Computed values

DFT-PBEsol predicts that a (110) slab of RhAu₈ in I4/mmm (12.1 Å film) has a workfunction of 5.3 eV.
DFT (r2SCAN) predicts that the (110) surface of MoAs2 in C2/m (9.1 Å film) has a workfunction of 4.8 eV.
DFT-PBEsol predicts that a (110) slab of CoNiAs in F-43m (7.6 Å film) has a workfunction of 4.8 eV.
DFT-PBEsol gives a (0001) slab of Mg₃YCu₃ in P6₃/m (6.5 Å film) a workfunction of 3.7 eV.
r2SCAN+rVV10 predicts that a (110) slab of CrRu₅Al₄ in P4/mmm (4.2 Å film) (remark: doubtful) has a workfunction of 4.7 eV.
DFT (r2SCAN) predicts that a (100) slab of Cu₃Al₅ in C2/m (9.2 Å film) has a workfunction of 4.4 eV.
DFT (r2SCAN) predicts that a (110) slab of ordered Mg₁.₅Zn₀.₅Au in P4/mmm (11.7 Å film) has a workfunction of 4.1 eV.
optB88-vdW gives a (100) slab of ordered Hf₀.₅Zr₂.₅C₂ in C2/m (20.8 Å film) a workfunction of 2.8 eV.
DFT (r2SCAN) predicts that a (100) slab of BaMg₂AgZn in I4mm (6.8 Å film) has a workfunction of 3.1 eV.
DFT-PBEsol gives a neutral Se vacancy in a sheet of Ni5SiSe2 (32-atom cell) (remark: doubtful) a workfunction of 4.8 eV.
DFT-PBEsol predicts that a (010) slab of LaO₂ in P-1 (12.7 Å film) has a workfunction of 3.7 eV.
BLYP predicts that a (101) slab of ordered W₁.₅Mo₀.₅Cr in P4/mmm (11.6 Å film) has a workfunction of 3.8 eV.